With r2SCAN on HSE06 geometries, we obtain for a Zr vacancy (V(Zr)) in monoclinic zirconium(IV) oxide in P21/c (charge -3, spin 1/2, about C1 symmetry, nucleus: Zr with 7 O at 2.06 to 2.28 Å, 4.08 Å from the atom with the most spin) (remark: this charge is never the stable one) a ⁹¹Zr quadrupole coupling constant C_Q of -22.4 MHz and an integrated spin magnetization in the atom's Voronoi volume of 0.007 electrons.
Calculations on a Hf vacancy (V(Hf)) in hafnium zirconate in Pc (polar orthorhombic phase, Hf and Zr in alternate (001) planes, charge -1, spin 1/2, about C1 symmetry, nucleus: Zr with 7 O at 2.02 to 2.42 Å, 2.42 Å from the atom with the most spin) with DD-PBE0 on HSE06 geometries (remark: the state is in doubt) yield a ⁹¹Zr quadrupole coupling constant C_Q of -53.6 MHz and an integrated spin magnetization in the atom's Voronoi volume of 0.001 electrons.